According to r2SCAN+rVV10, W at an interstitial site in antimonselite (Sb2Se3) (remark: this charge state isn't settled) has a Bader charge of the W atom (defect charge -4) of 0.63 e.